First-principles data

* ZrFe$_4$Ga [F$\bar{4}$3m]: r2SCAN meta-GGA plasma frequency 3.31 eV, rms Fermi velocity 2.43 ×10⁵ m/s, resistivity times mean free path 13.0 ×10⁻¹⁶ Ω m², spin polarisation of current 41 %